[r2SCAN+rVV10] Rb₃TlNp₂Se₆ in C2/m, monoclinic: effective mass of holes in the c direction = 1.0 m0, hole eff. mass (b direction) = 1.5 m0, mh* normal to the bc plane = 31 m0
[r2SCAN+U] LiV₂O₅ in Pmn2₁, orthorhombic: mh* along a = 3.4 m0, effective mass of holes in the c direction = 9.4 m0
[r2SCAN] RbNiIO₆ in P312, trigonal: mh* (ab plane) = 4.9 m0
[r2SCAN+rVV10] C₃₂H₃₆FeN₄ in P1̄, triclinic: hole effective mass at 5° from the a axis = 21 m0
[r2SCAN+U] Co3Sb4O6F6 in R3: mh* (ab plane) = 26 m0, effective mass of holes in the c direction = 28 m0
[r2SCAN+rVV10] Rb5NbS4Cl2 in Amm2: hole eff. mass (b direction) = 1.4 m0, effective mass of holes in the c direction = 3.3 m0
[r2SCAN] AgSnGeO5 in C2/c: mh* (7° from a*) = 3.0 m0, hole eff. mass (b direction) = 7.0 m0, hole effective mass at 7 degrees from the crystallographic c direction = 22 m0
[r2SCAN+U] piemontite (Ca₂MnAl₂Si₃O₁₂(OH)): hole mass 14° off the ab-plane normal = 20 m0
[r2SCAN+rVV10] Ba₂GaGeP in P2₁/m, monoclinic: hole eff. mass (b direction) = 0.091 m0, hole effective mass at 8 degrees from the crystallographic c direction = 0.66 m0, mh* (8° from a*) = 3.5 m0
[r2SCAN] RaPb(BO₃)₂ in R3̄, rhombohedral: mh* (ab plane) = 5.0 m0, effective mass of holes in the c direction = 7.9 m0
[r2SCAN] K₃ReO₂(CN)₄ in P1̄, triclinic: hole effective mass mh* at 11° to the [110] axis = 13 m0, hole effective mass mh* at 18° to the [101] axis = 21 m0
[r2SCAN+rVV10] UO2Cl2·H2O in P21/m: hole effective mass at 2° from the a axis = 4.2 m0, hole eff. mass (b direction) = 6.0 m0, hole mass 2° off the ab-plane normal = 43 m0
[r2SCAN] Li4Sr3As2P2 in Immm: hole eff. mass (b direction) = 0.22 m0, mh* along a = 0.34 m0, effective mass of holes in the c direction = 1.9 m0
[r2SCAN] Na₃Y₃US₈ in R3̄m, rhombohedral: mh* (ab plane) = 18 m0
[r2SCAN+rVV10] AuAmBr₆ in C2/m, monoclinic: hole eff. mass (b direction) = 6.5 m0, hole effective mass at 9° from the a axis = 22 m0
[r2SCAN+rVV10] RbAgNpCl₆ in P3̄1c, trigonal: mh* (ab plane) = 6.6 m0, effective mass of holes in the c direction = 41 m0